Computed values

VTi3 (space group No. 225)
functional: r²SCAN
L*: 71
color coordinate a*: 0.00
b*: -8
chroma C*: 8

RuCuBi2O6 (space group No. 14)
functional: r²SCAN
volume per atom: 12.4 Å^3/atom

Ca(H2SO4)2(HSO4)2 (space group P-1)
functional: r2SCAN+rVV10
modulus of rigidity: 10.1 GPa
Young modulus: 25.7 GPa
Poisson's ratio (μ): 0.27
ρ_calc: 2.26 g/cm³
bulk modulus: 15.8 GPa
A^U: 3.3

NaGaNb(PO4)3 (space group R3c)
functional: r²SCAN
electron effective mass for density of states calculations: 6.5 mₑ
effective density of states for electrons at T = 300 K: 4.2e+20 cm^-3
energy distance from the lowest conduction band to the next: 0.04 eV
m_h: 2.3 mₑ
hole density-of-states effective mass: 2.4 mₑ
N_V (300 K): 9.3e+19 cm^-3

MnCaSr3O6 (space group No. 167)
functional: r2SCAN+U
spacing between the uppermost valence band and the next one of like spin: 0.00 eV

AlIn4Zn3Sr2 (space group No. 115)
functional: r²SCAN
principal component of the electric field gradient at the strontium site: 2.25 ×10²¹ V/m²
strontium electric field gradient (EFG) asymmetry parameter: 0.24
magnitude of C_Q(Sr): 16.6 MHz
highest pure quadrupole resonance frequency of strontium: 2.75 MHz
principal component of the electric field gradient at the aluminum site: -1.52 ×10²¹ V/m²
aluminum electric field gradient (EFG) asymmetry parameter: 0.00

Sc4Ge2N (space group No. 139)
functional: r²SCAN
wavelength of the dip in reflectivity: 410 nm
minimum reflectance of the dip: 36 %

C14H19BF2O3 (space group No. 2)
functional: r2SCAN+rVV10
E_form: -0.49 eV/atom

Pd2CoK2O6 (space group No. 12)
functional: r2SCAN+U
N_V (300 K): 7.6e+20 cm^-3
spacing between the uppermost valence band and the next one of like spin: 0.01 eV
absolute VBM↑–VBM↓ separation: 0.06 eV

Sr2GdOsO6 (space group C2/m)
functional: r²SCAN
θ_CW: -113 K

C12H15ClN2OS (space group P-1)
functional: r2SCAN+rVV10
E_above_hull: 219 meV/atom
atomization energy per atom: 4.64 eV/atom
ρ_calc: 1.39 g/cm³

In4Ni2Mg (space group No. 166)
functional: r²SCAN
shortest Ni–In bond length: 2.63 Å
shortest Mg–Ni bond length: 2.65 Å

CuCoAs (space group No. 129)
functional: r²SCAN
Co 3d PDOS per atom integrated over occupied states: 8.0
centroid of the occupied Co 3d PDOS (E_F = 0): -2.02 eV
Cu 3d PDOS per atom integrated over occupied states: 9.7
centroid of the occupied Cu 3d PDOS (E_F = 0): -3.13 eV
As 4s PDOS per atom integrated over occupied states: 1.7
centroid of the occupied As 4s PDOS (E_F = 0): -12.23 eV

Y2La3Ge3 (space group No. 193)
functional: r²SCAN
unscreened plasma frequency: 1.90 eV
root-mean-square Fermi velocity: 2.61 ×10⁵ m/s
ρ_0λ product: 38.3 ×10⁻¹⁶ Ω m²
smallest intraband plasma frequency: 1.77 eV
maximum Drude plasma frequency: 2.13 eV
resistivity–mean free path product along the best axis: 31.5 ×10⁻¹⁶ Ω m²

cesium tetraperoxotungstate (Cs2W(O2)4) (space group No. 14)
functional: r²SCAN
nearest-neighbour spacing d(O–O): 1.48 Å
shortest W–O bond length: 1.95 Å
shortest Cs–O bond length: 3.01 Å

TlBiHgCl6 (space group P-31c)
functional: r2SCAN+rVV10
average QTAIM charge of Tl: 0.79 e
average QTAIM charge of Bi: 1.76 e
average QTAIM charge of Hg: 0.97 e
average QTAIM charge of Cl: -0.59 e

Mn5MgO9F (space group No. 1)
functional: r2SCAN+U
shortest Mn–O bond length: 1.87 Å
shortest Mn–F bond length: 1.92 Å
shortest Mg–O bond length: 2.06 Å

CuLa2RbS4 (space group No. 63)
functional: HSE06
calculated minimum direct energy gap: 2.05 eV
calculated SOC-corrected band gap: 2.00 eV

Sn3Cu2La3 (space group No. 63), Mössbauer signal from 119Sn nuclei
functional: r²SCAN
mean IS (vs. CaSnO3 or SnO2): 1.85 mm/s

Sc6As2P3Se (space group No. 12)
functional: r²SCAN
average interband ε₂ between 800 and 2500 nm: 4.7

AlB2-type gadolinium diboride
functional: r²SCAN
gadolinium 5d density of states at the Fermi energy per eV per gadolinium atom: 0.62
gadolinium 4f density of states at the Fermi energy per eV per gadolinium atom: 0.040
boron 2p density of states at the Fermi energy per eV per boron atom: 0.27

InAuCu (space group No. 74)
functional: r²SCAN
interband ε_2 at 3 eV: 10
interband ε_2 at 5 eV: 4.9

NbTi4S8 (space group No. 166)
functional: r²SCAN
bulk modulus K: 86 GPa

MnCoMgF6 (space group No. 163)
functional: r2SCAN+U
E_above_hull: 19 meV/atom
ρ_calc: 3.95 g/cm³

SrMgAsBr (space group R-3m)
functional: r2SCAN+rVV10
volume per atom: 28.9 Å^3/atom

LiFr3F4 (space group No. 12)
functional: r²SCAN
calculated minimum direct energy gap: 5.72 eV
calculated SOC-corrected band gap: 5.52 eV
calculated E_g^dir (with SOC): 5.57 eV

Ga3Zn2Ag3 (space group No. 2)
functional: r²SCAN
Ag 4d PDOS per atom integrated over occupied states: 9.8
centroid of the occupied Ag 4d PDOS (E_F = 0): -5.38 eV
Zn 3d PDOS per atom integrated over occupied states: 10
centroid of the occupied Zn 3d PDOS (E_F = 0): -7.83 eV
Ga 4s PDOS per atom integrated over occupied states: 1.4
centroid of the occupied Ga 4s PDOS (E_F = 0): -6.24 eV

Cs2NiMoSe4 (space group Fddd)
functional: r2SCAN+rVV10
E_above_hull: 0.0 meV/atom
atomization energy per atom: 3.86 eV/atom
ρ_calc: 4.90 g/cm³

CrMn2Pb2O9 (space group No. 2)
functional: HSE06
calculated minimum direct energy gap: 2.75 eV
calculated SOC-corrected band gap: 2.64 eV

Cr2InMnO6 (space group No. 1)
functional: r2SCAN+U
bulk modulus divided by modulus of rigidity: 2.21
longitudinal speed of sound: 7.46 km/s
transverse elastic wave velocity v_t: 3.96 km/s
Debye velocity: 4.43 km/s
Θ_D: 602 K
minimum lattice thermal conductivity: 1.8 W m⁻¹ K⁻¹

ZnAg5 (space group No. 155)
functional: r²SCAN
Fermi-level density of states: 0.27 per eV per atom

CaFe2O4-type Er2BaO4
functional: HSE06
remark: 4f levels left out
calculated energy gap: 4.79 eV